Relaxed structures from a DFT study of interstitial O near the interface of SiO2 on the polar faces of GaN

They can include metastable forms and reference structures, such as a clean host or a free molecule. Learned potentials proposed many of the starting structures, and made any amorphous part.

A periodic cell (Ga79H6N75O74Si33), relaxed in r2SCAN:
267
Lattice="11.4786 0 0 -0.4415 11.4701 0 0.483 -0.349 25.1699" pbc="T T T"
N 2.287 8.865 0.425
N 8.449 7.22 0.49
N 4.583 11.127 0.58
N 9.368 4.196 0.681
N 6.238 4.896 0.729
N 3.211 5.747 0.695
N 0.107 6.494 0.698
N 5.399 8.028 0.666
N 1.875 0.477 0.844
N 1.003 3.482 0.832
N 10.699 9.578 0.81
N 7.709 10.368 0.816
N 10.306 1.207 0.886
N 7.186 1.94 0.875
N 4.097 2.74 0.954
Ga 8.004 5.448 1.245
Ga 1.871 7.076 1.244
Ga 10.243 7.75 1.231
Ga 4.06 9.365 1.199
Ga 3.71 0.898 1.331
Ga 11.112 4.75 1.334
Ga 4.984 6.218 1.348
Ga 7.187 8.564 1.302
Ga 1.017 10.107 1.31
Ga 6.745 0.128 1.359
Ga 8.964 2.444 1.416
Ga 2.752 4.014 1.426
Ga 0.552 1.722 1.491
Ga 5.869 3.199 1.506
Ga 9.442 10.908 1.464
N 8.048 5.509 3.238
N 1.894 7.063 3.225
N 10.243 7.792 3.224
N 4.076 9.337 3.201
N 6.737 0.14 3.32
N 3.671 0.906 3.317
N 11.139 4.733 3.291
N 4.97 6.27 3.288
N 7.175 8.554 3.258
N 1.016 10.087 3.267
N 0.572 1.694 3.411
N 8.938 2.448 3.369
N 5.857 3.202 3.419
N 2.756 3.995 3.36
N 9.405 10.866 3.385
Ga 9.371 4.249 3.932
Ga 6.296 5.01 3.949
Ga 3.204 5.789 3.939
Ga 0.119 6.531 3.865
Ga 8.496 7.277 3.906
Ga 5.392 8.064 3.891
Ga 2.337 8.828 3.92
Ga 10.732 9.568 3.912
Ga 7.624 10.341 3.936
Ga 4.535 11.095 3.948
Ga 1.906 0.395 3.951
Ga 10.276 1.184 4.009
Ga 7.178 1.914 3.997
Ga 4.075 2.694 3.99
Ga 0.988 3.491 3.987
N 0.138 6.522 5.828
N 1.895 0.4 5.904
N 7.165 1.928 5.938
N 4.072 2.706 5.943
N 0.988 3.477 5.921
N 9.376 4.246 5.883
N 6.278 5.01 5.895
N 3.219 5.78 5.89
N 8.498 7.293 5.881
N 5.395 8.059 5.861
N 2.339 8.835 5.888
N 10.744 9.596 5.86
N 7.625 10.356 5.888
N 4.542 11.101 5.918
N 10.276 1.173 5.956
Ga 10.31 7.813 6.441
Ga 0.585 1.682 6.55
Ga 8.933 2.461 6.529
Ga 2.745 4.007 6.545
Ga 11.143 4.754 6.523
Ga 8.036 5.487 6.51
Ga 1.891 7.046 6.513
Ga 7.148 8.588 6.488
Ga 9.398 10.832 6.535
Ga 6.75 0.143 6.576
Ga 3.649 0.906 6.55
Ga 5.851 3.228 6.553
Ga 4.974 6.285 6.564
Ga 4.099 9.325 6.569
Ga 1.012 10.101 6.556
N 10.319 7.829 8.37
N 7.152 8.592 8.442
N 6.769 0.142 8.543
N 3.65 0.914 8.505
N 0.596 1.672 8.503
N 8.918 2.467 8.456
N 5.849 3.242 8.505
N 2.719 4.023 8.482
N 11.134 4.745 8.473
N 8.014 5.482 8.476
N 4.985 6.282 8.539
N 1.899 7.049 8.454
N 1.018 10.113 8.531
N 9.406 10.819 8.494
N 4.12 9.325 8.552
Ga 8.513 7.285 8.775
Ga 10.257 1.185 9.012
Ga 7.169 1.958 9.146
Ga 4.051 2.745 9.059
Ga 9.367 4.237 9.123
Ga 0.125 6.541 9.056
Ga 2.322 8.808 9.139
Ga 4.548 11.144 9.14
Ga 1.909 0.414 9.214
Ga 0.972 3.468 9.159
Ga 6.27 4.999 9.247
Ga 3.202 5.784 9.179
Ga 5.462 8.038 9.205
Ga 10.741 9.569 9.165
Ga 7.663 10.319 9.209
O 8.844 7.684 10.527
N 10.22 1.214 10.893
N 3.996 2.79 10.94
N 9.334 4.245 11.044
N 0.144 6.546 10.969
N 7.133 1.981 11.1
N 0.908 3.429 11.14
N 3.201 5.789 11.104
N 2.357 8.813 11.087
N 4.54 11.166 11.139
N 5.486 8.066 11.244
N 10.833 9.602 11.204
N 7.716 10.362 11.187
N 1.947 0.443 11.274
N 6.233 4.985 11.279
Ga 4.11 9.35 11.477
Ga 3.754 1.084 11.75
Ga 0.44 1.596 11.673
Ga 8.929 2.453 11.694
Ga 5.717 3.141 11.736
Ga 11.102 4.79 11.653
Ga 10.392 7.792 11.66
Ga 9.528 10.95 11.69
Ga 6.795 0.196 11.753
Ga 2.696 4.01 11.779
Ga 1.873 7.017 11.824
Ga 8.017 5.371 11.942
N 8.493 7.29 11.94
Ga 1.122 10.092 11.916
Ga 4.894 6.276 11.967
Ga 7.156 8.703 12.115
O 10.979 0.312 13.184
O 4.857 2.087 13.21
H 2.668 3.956 13.3
H 1.677 7 13.331
O 10.999 5.354 13.364
O 6.678 0.061 13.526
O 9.065 2.063 13.463
O 8.349 4.962 13.649
O 1.482 9.782 13.658
O 4.791 6.316 13.795
O 7.131 9.06 13.876
Si 9.888 0.946 14.281
Si 9.751 5.308 14.364
Si 7.013 10.535 14.52
Si 4.918 2.488 14.814
O 8.514 11.171 14.777
O 6.083 3.63 14.892
O 3.24 8.114 14.866
Si 2.413 9.504 14.932
O 3.545 10.68 14.951
Si 3.934 6.673 15.126
O 3.458 3.013 15.249
O 9.652 6.751 15.151
O 2.752 5.554 15.353
O 10.684 1.619 15.513
O 9.988 4.2 15.488
O 5.289 1.292 15.818
O 0.958 3.519 15.862
O 6.087 10.458 15.853
Si 2.471 4.077 15.961
O 7.416 5.792 16.022
Si 4.648 11.173 16.041
Si 10.909 3.092 16.167
Si 6.826 4.267 16.195
O 1.57 9.523 16.297
Si 8.6 6.884 16.37
O 4.798 6.769 16.535
O 8.272 8.471 16.612
O 7.884 3.204 16.801
O 10.546 9.856 16.86
O 5.656 4.434 17.314
O 2.77 4.112 17.525
Si 0.537 9.58 17.511
Si 9.066 9.602 17.479
O 4.07 10.836 17.509
O 10.362 3.049 17.709
O 8.172 10.938 17.703
O 9.184 6.408 17.813
Si 5.316 5.93 17.852
Si 8.783 3.097 18.159
O 0.563 8.169 18.329
O 0.96 10.796 18.518
O 6.663 6.437 18.649
Si 2.818 4.869 18.929
Si 4.824 -0.209 19.041
Si 7.982 0.212 19.02
O 8.426 1.757 18.969
O 4.132 5.826 18.951
Si 8.191 5.954 19.022
O 9.404 9.126 19
O 6.396 0.095 19.105
O 8.378 4.343 19.127
O 1.506 5.788 19.153
O 4.036 1.176 19.344
Si 1.02 7.264 19.595
Si 1.187 -0.148 20.046
O 2.911 3.662 19.98
O 3.966 10.027 20.022
O 1.659 1.382 20.293
Si 3.127 2.106 20.318
O 2.281 7.989 20.295
Si 9.451 10.053 20.339
O 8.639 6.626 20.416
O 8.116 10.954 20.358
O 10.666 11.118 20.406
O 11.269 7.051 20.647
Si 2.83 9.353 20.964
O 1.611 10.412 21.062
Si 9.811 7.328 21.28
O 9.583 8.923 21.471
O 3.922 2.214 21.718
O 5.355 0.053 22.302
O 3.235 8.959 22.495
Si 4.827 1.476 22.809
O 9.664 6.729 22.808
O 5.74 8.961 23.377
O 4.917 4.473 23.486
O 11.064 4.579 23.526
O 2.322 5.051 23.535
O 1.104 7.653 23.498
O 6.039 2.236 23.584
O 9.769 2.228 23.597
O 8.356 4.413 23.612
O 6.974 6.568 23.637
O 1.125 1.207 23.717
Ga 5.596 10.699 23.746
O 7.782 -0.242 23.778
O 4.275 6.913 23.779
O 8.334 8.642 23.792
Si 2.263 8.712 23.786
O 9.911 10.664 23.806
Ga 6.598 4.008 23.949
Ga 0.753 5.9 23.903
Si 8.53 7.056 23.914
O 1.595 10.203 23.88
O 3.709 0.995 23.956
Si 9.784 3.768 24.025
Ga 10.857 0.904 24.081
Si 3.771 5.387 24.066
Si 5.733 7.563 24.063
Si 8.443 10.176 24.214
Si 2.3 0.279 24.254
H 7.638 1.561 25.018
H 1.5 3.073 24.978
H 11.136 9.35 24.963
H 4.662 2.42 25.109

A periodic cell (Ga79H6N75O74Si33, charge -1, net moment 1 μB), relaxed in r2SCAN:
267
Lattice="11.4786 0 0 -0.4415 11.4701 0 0.483 -0.349 25.1699" pbc="T T T"
N 2.235 8.846 0.393
N 8.401 7.204 0.461
N 5.349 7.996 0.64
N 4.525 11.101 0.564
N 9.309 4.181 0.655
N 6.185 4.875 0.711
N 3.16 5.727 0.674
N 0.05 6.475 0.669
N 1.813 0.452 0.808
N 0.943 3.468 0.807
N 10.64 9.559 0.782
N 7.647 10.34 0.784
N 10.24 1.192 0.87
N 7.12 1.92 0.861
N 4.038 2.723 0.942
Ga 7.946 5.432 1.233
Ga 1.814 7.052 1.221
Ga 10.184 7.73 1.214
Ga 4.008 9.334 1.181
Ga 6.687 0.106 1.348
Ga 3.647 0.878 1.311
Ga 11.049 4.731 1.323
Ga 4.929 6.194 1.344
Ga 7.128 8.537 1.28
Ga 0.956 10.083 1.286
Ga 8.896 2.433 1.401
Ga 2.69 3.996 1.416
Ga 9.377 10.885 1.444
Ga 0.493 1.705 1.459
Ga 5.808 3.182 1.504
N 7.969 5.479 3.218
N 1.819 7.028 3.196
N 10.162 7.759 3.196
N 7.094 8.523 3.224
N 4.009 9.305 3.176
N 0.938 10.06 3.241
N 6.658 0.117 3.301
N 3.597 0.884 3.287
N 8.856 2.438 3.345
N 2.681 3.97 3.346
N 11.057 4.705 3.275
N 4.901 6.242 3.283
N 0.501 1.676 3.371
N 5.783 3.184 3.415
N 9.321 10.84 3.366
Ga 1.829 0.379 3.92
Ga 9.287 4.231 3.946
Ga 3.132 5.761 3.937
Ga 0.04 6.502 3.851
Ga 8.405 7.247 3.887
Ga 5.324 8.035 3.9
Ga 2.266 8.793 3.886
Ga 10.647 9.53 3.893
Ga 7.53 10.3 3.92
Ga 4.452 11.068 3.931
Ga 10.2 1.176 3.963
Ga 7.104 1.891 3.994
Ga 3.999 2.667 3.986
Ga 0.912 3.466 3.98
Ga 6.227 4.987 3.972
N 0.04 6.486 5.804
N 8.374 7.251 5.835
N 2.258 8.788 5.836
N 10.63 9.538 5.841
N 1.802 0.386 5.862
N 10.187 1.173 5.889
N 7.081 1.9 5.929
N 3.987 2.673 5.933
N 0.902 3.445 5.909
N 9.273 4.23 5.896
N 6.199 4.987 5.917
N 3.131 5.747 5.882
N 5.317 8.027 5.867
N 7.496 10.298 5.861
N 4.434 11.07 5.891
Ga 10.155 7.723 6.422
Ga 9.268 10.844 6.42
Ga 0.481 1.65 6.544
Ga 8.851 2.433 6.541
Ga 2.659 3.973 6.548
Ga 11.054 4.72 6.527
Ga 1.792 7.01 6.499
Ga 0.938 10.07 6.458
Ga 6.639 0.112 6.556
Ga 3.551 0.876 6.552
Ga 5.763 3.2 6.561
Ga 7.951 5.493 6.586
Ga 4.882 6.258 6.589
Ga 7.074 8.523 6.554
Ga 4.006 9.288 6.555
N 10.124 7.705 8.339
N 9.246 10.847 8.33
N 1.783 7.005 8.43
N 0.912 10.075 8.399
N 6.632 0.119 8.506
N 3.53 0.873 8.506
N 0.474 1.63 8.494
N 8.839 2.417 8.471
N 5.75 3.211 8.507
N 2.631 3.979 8.482
N 11.046 4.704 8.464
N 7.931 5.489 8.543
N 7.058 8.522 8.52
N 3.987 9.286 8.516
N 4.874 6.259 8.56
Ga 10.586 9.532 8.733
Ga 10.159 1.11 9.071
Ga 7.074 1.924 9.139
Ga 3.956 2.703 9.076
Ga 9.278 4.198 9.13
Ga 0.008 6.514 9.053
Ga 2.177 8.78 9.109
Ga 7.552 10.311 9.129
Ga 4.427 11.076 9.14
Ga 1.764 0.341 9.187
Ga 0.877 3.425 9.16
Ga 3.09 5.749 9.191
Ga 8.403 7.273 9.198
Ga 6.175 4.973 9.264
Ga 5.303 8.034 9.261
O 10.275 9.424 10.499
N 10.157 1.031 10.986
N 3.915 2.73 10.977
N 9.273 4.162 11.045
N -0.013 6.564 10.958
N 2.124 8.79 11.01
N 7.064 1.934 11.079
N 0.827 3.404 11.114
N 3.078 5.747 11.125
N 7.577 10.324 11.059
N 4.416 11.098 11.13
N 1.796 0.338 11.208
N 8.391 7.276 11.19
N 6.155 4.956 11.279
N 5.264 8.08 11.295
Ga 3.589 0.978 11.584
Ga 11.019 4.773 11.641
Ga 10.213 7.862 11.632
Ga 9.414 10.702 11.649
Ga 6.684 0.136 11.679
Ga 8.868 2.368 11.694
Ga 3.817 9.349 11.712
Ga 0.38 1.595 11.758
Ga 5.667 3.107 11.769
Ga 2.596 3.962 11.802
Ga 7.992 5.438 11.811
Ga 1.717 7.006 11.788
Ga 7.099 8.606 11.883
Ga 4.8 6.248 11.952
Ga 1.033 10.041 12.082
N 10.718 9.507 12.643
O 5.009 2.2 13.289
H 2.583 3.852 13.326
H 1.66 7.117 13.315
O 11.482 0.969 13.444
O 11.072 5.35 13.357
O 2.445 9.865 13.361
O 6.762 0.009 13.453
O 9.139 2.228 13.48
O 8.408 5.327 13.56
O 7.398 9.043 13.643
O 4.812 6.292 13.787
Si 10.078 1.164 14.254
Si 9.813 5.416 14.339
Si 7.285 10.52 14.307
O 8.802 11.203 14.366
Si 5.089 2.528 14.877
Si 2.765 9.534 14.949
O 6.206 3.716 15.021
O 3.331 8.047 15.057
Si 4.027 6.594 15.159
O 9.803 6.81 15.229
O 3.921 10.609 15.193
O 3.599 2.955 15.368
O 10.001 4.265 15.447
O 2.836 5.491 15.366
O 10.494 1.704 15.729
O 5.578 1.324 15.843
O 1.007 3.498 15.843
O 6.527 10.505 15.758
Si 2.54 4.017 15.973
O 1.547 9.68 16.01
O 7.573 5.8 16.123
Si 5.103 11.2 16.104
Si 10.927 3.197 16.198
Si 6.967 4.286 16.325
Si 8.744 6.917 16.439
O 4.943 6.684 16.532
O 8.384 8.502 16.681
O 8.015 3.217 16.934
O 10.61 9.948 16.893
Si 0.658 9.64 17.367
O 2.802 4.118 17.546
O 5.821 4.432 17.476
Si 9.152 9.647 17.55
O 4.656 10.851 17.616
O 10.504 3.304 17.78
O 8.249 10.973 17.842
Si 5.436 5.945 17.906
O 9.307 6.46 17.9
O 0.722 8.208 18.171
Si 8.947 3.195 18.269
O 1.183 10.803 18.396
O 6.757 6.513 18.708
Si 2.905 4.915 18.92
O 4.206 5.89 18.953
O 8.729 1.825 19.086
O 1.605 5.85 19.145
Si 8.283 6.028 19.089
O 9.523 9.138 19.052
Si 5.106 -0.149 19.156
Si 8.195 0.311 19.185
O 8.466 4.419 19.236
O 4.18 1.178 19.333
O 6.619 0.31 19.442
Si 1.111 7.344 19.507
Si 1.383 -0.091 19.904
O 3.073 3.722 19.98
O 1.76 1.47 20.097
O 4.188 10.035 20.052
O 2.341 8.121 20.207
Si 3.241 2.146 20.25
O 10.885 11.118 20.297
Si 9.657 10.08 20.373
O 8.708 6.733 20.475
O 8.359 11.019 20.489
O 11.351 7.115 20.56
Si 2.967 9.422 20.935
O 1.841 10.582 20.984
Si 9.935 7.382 21.3
O 9.809 8.98 21.53
O 3.935 2.203 21.702
O 5.303 0.025 22.322
O 3.239 8.955 22.477
Si 4.798 1.459 22.817
O 9.732 6.752 22.822
O 1.094 7.626 23.444
O 5.723 8.936 23.363
O 4.876 4.444 23.471
O 11.033 4.543 23.505
O 2.282 5.032 23.513
O 6.013 2.213 23.589
O 9.709 2.215 23.57
O 8.319 4.412 23.578
O 6.964 6.559 23.599
O 1.066 1.189 23.691
O 4.251 6.883 23.745
O 8.319 8.631 23.73
Si 2.236 8.7 23.745
O 7.733 -0.258 23.754
O 1.558 10.189 23.82
Ga 5.551 10.667 23.758
O 9.863 10.66 23.793
O 3.648 1.004 23.94
Ga 6.563 3.993 23.941
Ga 0.71 5.881 23.883
Si 8.524 7.047 23.879
Si 9.738 3.754 24.003
Si 3.732 5.363 24.047
Si 5.707 7.532 24.038
Ga 10.799 0.899 24.071
Si 2.246 0.264 24.22
Si 8.395 10.16 24.184
H 11.071 9.333 24.935
H 7.561 1.546 25.005
H 1.443 3.071 24.953
H 4.604 2.412 25.099

A periodic cell (Ga79H6N75O74Si33), relaxed in r2SCAN:
267
Lattice="11.4786 0 0 -0.4415 11.4701 0 0.483 -0.349 25.1699" pbc="T T T"
N 2.264 8.838 0.406
N 8.424 7.189 0.483
N 4.552 11.098 0.577
N 9.339 4.171 0.67
N 6.211 4.868 0.723
N 3.185 5.72 0.688
N 0.077 6.469 0.683
N 5.374 7.993 0.655
N 1.846 0.45 0.812
N 0.969 3.461 0.817
N 10.668 9.553 0.795
N 7.677 10.338 0.812
N 10.269 1.181 0.879
N 7.152 1.913 0.873
N 4.067 2.714 0.948
Ga 7.974 5.419 1.244
Ga 1.841 7.048 1.23
Ga 10.213 7.724 1.223
Ga 4.035 9.331 1.19
Ga 3.675 0.872 1.32
Ga 11.078 4.726 1.333
Ga 4.957 6.188 1.349
Ga 7.156 8.532 1.293
Ga 0.987 10.08 1.287
Ga 6.716 0.102 1.36
Ga 8.929 2.423 1.41
Ga 2.718 3.987 1.417
Ga 0.522 1.696 1.464
Ga 5.837 3.174 1.507
Ga 9.41 10.879 1.461
N 8.006 5.475 3.231
N 1.85 7.029 3.21
N 10.198 7.759 3.21
N 7.133 8.52 3.243
N 4.044 9.302 3.189
N 0.972 10.059 3.25
N 6.697 0.111 3.319
N 3.629 0.879 3.3
N 2.713 3.965 3.35
N 11.092 4.704 3.29
N 4.935 6.24 3.291
N 0.532 1.67 3.382
N 8.894 2.429 3.359
N 5.818 3.177 3.421
N 9.36 10.835 3.386
Ga 1.86 0.374 3.928
Ga 9.321 4.225 3.948
Ga 3.164 5.757 3.929
Ga 0.072 6.503 3.86
Ga 8.445 7.243 3.895
Ga 5.361 8.033 3.901
Ga 2.3 8.796 3.889
Ga 10.687 9.527 3.905
Ga 7.573 10.297 3.933
Ga 4.489 11.065 3.934
Ga 10.236 1.167 3.981
Ga 7.141 1.887 3.997
Ga 4.032 2.666 3.981
Ga 0.945 3.46 3.98
Ga 6.263 4.982 3.965
N 0.076 6.493 5.824
N 2.298 8.799 5.848
N 1.836 0.385 5.879
N 10.227 1.162 5.919
N 7.123 1.897 5.938
N 4.023 2.678 5.931
N 0.937 3.441 5.915
N 9.31 4.224 5.904
N 6.242 4.984 5.914
N 3.168 5.746 5.878
N 8.427 7.25 5.85
N 5.365 8.028 5.876
N 10.68 9.541 5.862
N 7.554 10.298 5.886
N 4.48 11.071 5.9
Ga 10.2 7.74 6.446
Ga 3.592 0.88 6.535
Ga 8.891 2.428 6.544
Ga 5.801 3.199 6.545
Ga 2.693 3.975 6.539
Ga 11.09 4.717 6.515
Ga 1.838 7.016 6.485
Ga 4.051 9.289 6.548
Ga 0.979 10.073 6.481
Ga 9.327 10.831 6.458
Ga 6.688 0.109 6.552
Ga 0.52 1.652 6.558
Ga 7.991 5.492 6.579
Ga 4.921 6.252 6.564
Ga 7.128 8.52 6.553
N 1.844 7.023 8.418
N 10.178 7.744 8.378
N 0.974 10.09 8.445
N 9.324 10.825 8.394
N 6.693 0.113 8.512
N 3.578 0.884 8.488
N 0.513 1.638 8.523
N 8.882 2.412 8.485
N 5.786 3.208 8.495
N 2.66 3.986 8.48
N 11.079 4.708 8.457
N 7.968 5.492 8.545
N 4.917 6.25 8.534
N 7.131 8.52 8.527
N 4.048 9.289 8.525
Ga 10.669 9.547 8.835
Ga 0.068 6.522 9.01
Ga 10.199 1.107 9.094
Ga 7.107 1.927 9.119
Ga 3.99 2.707 9.057
Ga 9.312 4.204 9.11
Ga 2.241 8.782 9.11
Ga 7.611 10.306 9.139
Ga 4.471 11.099 9.103
Ga 1.833 0.373 9.197
Ga 0.909 3.442 9.158
Ga 6.205 4.966 9.239
Ga 3.136 5.753 9.168
Ga 8.467 7.264 9.212
Ga 5.379 8.01 9.202
O 10.429 9.172 10.632
N 0.112 6.512 10.885
N 10.173 1.037 11.015
N 3.929 2.735 10.951
N 9.293 4.181 11.04
N 2.228 8.801 11.046
N 7.078 1.937 11.069
N 0.844 3.419 11.147
N 3.134 5.754 11.101
N 7.624 10.312 11.076
N 4.45 11.116 11.101
N 1.858 0.377 11.213
N 8.427 7.213 11.211
N 5.366 8.038 11.234
N 6.147 4.93 11.259
Ga 3.982 9.319 11.517
Ga 6.703 0.135 11.632
Ga 8.877 2.397 11.649
Ga 11.042 4.797 11.588
Ga 3.653 1.01 11.675
Ga 0.42 1.599 11.745
Ga 5.664 3.094 11.743
Ga 2.641 3.977 11.781
Ga 7.951 5.395 11.8
Ga 1.79 7.001 11.763
Ga 10.251 7.509 11.826
Ga 4.83 6.241 11.948
Ga 7.169 8.568 11.854
Ga 9.291 10.846 11.918
Ga 1.117 10.084 12.045
N 10.703 9.501 12.092
O 10.622 5.918 13.106
O 4.904 2.109 13.243
H 2.624 3.888 13.308
H 1.609 7.05 13.283
O 6.71 -0.028 13.408
O 11.479 0.997 13.437
O 9.102 2.271 13.443
O 8.163 5.255 13.593
O 7.406 9.008 13.629
O 2.107 10.01 13.562
O 4.757 6.372 13.775
O 8.819 11.187 14.038
Si 10.062 1.224 14.189
Si 7.245 10.493 14.241
Si 9.571 5.547 14.301
Si 4.99 2.459 14.846
O 6.075 3.68 14.968
O 3.086 7.988 15.015
Si 2.643 9.53 15.007
Si 3.915 6.609 15.134
O 10.117 4.325 15.176
O 9.581 6.883 15.239
O 3.979 10.42 15.162
O 2.804 5.421 15.308
O 3.514 2.876 15.369
O 10.373 1.737 15.689
O 6.581 10.547 15.72
O 5.504 1.253 15.783
O 0.962 3.441 15.788
Si 2.485 3.976 15.961
Si 10.865 3.244 16.104
O 7.414 5.84 16.098
Si 5.092 11.133 16.072
O 1.569 9.74 16.197
Si 6.82 4.312 16.262
O 4.815 6.731 16.519
Si 8.557 6.967 16.478
O 7.94 3.295 16.831
O 8.249 8.548 16.754
O 10.541 9.916 16.883
O 5.681 4.448 17.413
O 2.681 4.128 17.535
Si 0.575 9.645 17.458
Si 9.091 9.671 17.587
O 4.667 10.816 17.593
O 10.391 3.432 17.654
O 8.196 11.004 17.837
Si 5.314 5.962 17.881
O 9.174 6.466 17.892
Si 8.851 3.25 18.185
O 0.633 8.192 18.213
O 1.012 10.81 18.513
O 6.641 6.511 18.692
Si 2.809 4.901 18.927
O 4.099 5.89 18.935
O 8.678 1.866 18.982
Si 5.061 -0.156 19.131
Si 8.164 6.032 19.095
O 9.5 9.209 19.089
Si 8.136 0.36 19.164
O 8.344 4.421 19.196
O 1.513 5.832 19.196
O 4.089 1.142 19.281
O 6.558 0.363 19.421
Si 1.042 7.339 19.546
Si 1.314 -0.091 20.032
O 3.024 3.695 19.959
O 4.151 10.027 20.03
O 1.72 1.465 20.2
O 2.288 8.118 20.215
Si 3.215 2.125 20.255
Si 9.581 10.123 20.438
O 8.621 6.726 20.47
O 8.302 11.097 20.479
O 10.835 11.128 20.503
O 11.271 7.15 20.589
Si 2.949 9.406 20.942
O 1.834 10.572 21.042
Si 9.842 7.387 21.307
O 9.647 8.975 21.553
O 4.002 2.197 21.658
O 5.322 0.011 22.328
O 3.255 8.922 22.469
Si 4.828 1.455 22.806
O 9.693 6.736 22.816
O 5.729 8.928 23.374
O 4.893 4.43 23.486
O 11.047 4.551 23.515
O 2.301 5.019 23.527
O 1.11 7.622 23.462
O 6.043 2.205 23.582
O 9.735 2.208 23.585
O 8.341 4.406 23.6
O 6.964 6.539 23.619
O 1.084 1.172 23.695
O 7.757 -0.271 23.774
O 4.263 6.875 23.763
O 8.312 8.611 23.79
Si 2.265 8.686 23.752
O 1.605 10.181 23.834
O 9.882 10.64 23.807
Ga 5.574 10.662 23.766
O 3.664 1.024 23.923
Ga 6.583 3.984 23.947
Ga 0.735 5.875 23.894
Si 8.521 7.024 23.906
Si 9.763 3.747 24.016
Ga 10.82 0.881 24.076
Si 3.752 5.353 24.06
Si 5.719 7.527 24.053
Si 2.277 0.262 24.22
Si 8.415 10.146 24.212
H 11.095 9.327 24.948
H 7.596 1.536 25.016
H 1.467 3.065 24.962
H 4.63 2.399 25.103
